Computed values

lithium antimonide (Li5Sb) (R32, no. 155), (0001)-plane biaxial strain: +1.6% / DFT (PBE) / strain along the (0001) plane normal -0.507 %
tantalum chromium selenide (Ta3CrSe8), nanosheet / DFT (PBEsol) (remark: doubtful) / maximum local spin moment 2.223 μ_B
zirconium platinum germanide (ZrPtGe) (P-43m, no. 215) / DFT (PBE) / electronic DOS in a window of about ±0.4 eV centered on the Fermi energy 0.674 states/eV per atom
Pt7NiGe3Si5 (Pm), +2.4% biaxial strain in the (001) plane, other dimensions held / DFT (PBE) / electronic DOS in a window of about ±0.4 eV centered on the Fermi energy 0.290 states/eV per atom
Ru4GeC3 (R3m) / DFT (PBEsol) / crystallographic density Dx 8.617 g/cm3 / mean distance to the closest neighbouring atom 1.993 angstrom / unit cell dimension a 6.030 angstrom / unit-cell parameter c 9.418 angstrom / average nearest-neighbor distance at the 13-coordinate C site 2.799 angstrom
scandium yttrium aluminum nitride (Sc2YAlN4) (P4/mmm, no. 123) / DFT (PBEsol) / second-order elastic constant C44 150.1 GPa / ν (Hill average) 0.201 / isotropic aggregate VP 9.027 km s⁻¹ / polycrystalline transverse sound velocity 5.522 km s⁻¹ / Debye temperature from elastic constants 804.0 K
La2FeAlO6 (P4/mmm) / DFT (PBEsol) / electronic DOS in a window of about ±0.2 eV centered on the Fermi energy 0.259 states/eV per atom / electron spin polarization in an energy window around EF -58.06 %
hafnium titanium vanadium nitride (Hf2Ti2VN5) (I4/mmm, no. 139) / DFT (PBE) / average volume per atom 10.4 Å³ per atom
ordered MoSe0.5Te1.5 (P-3m1, no. 164), 5% unlike-species pairs, P-3m1 ordering / DFT-LDA / calculated band-gap energy 0.18 eV
VTa5C3N3 (Imm2, no. 44) / AM05 / electronic DOS in a window of about ±0.4 eV centered on the Fermi energy 0.338 states/eV per atom
Pt2Ti2GeSi (R3m, no. 160), (11-20)-plane biaxial strain: +2% / GLLB-SC (remark: doubtful: the pseudopotential, basis or grid may have caused an error) / conduction-band effective mass 0.52 m0
Na6AsPO8 (P23, no. 195), at 7.5 GPa / DFT (PBE) / conduction-band effective mass 0.47 m0